{"compound": "Cs2 H2 Te1", "space_group": "C2/c", "method": "HSE06", "calculated band gap [eV]": 3.48}